First-principles data

rhombohedral Sc$_{4}$Pd$_{2}$AuIn [#166], Co$_{Pd}$ center, 1 of 8 replaced / r²SCAN / substitution energy: 1.21 eV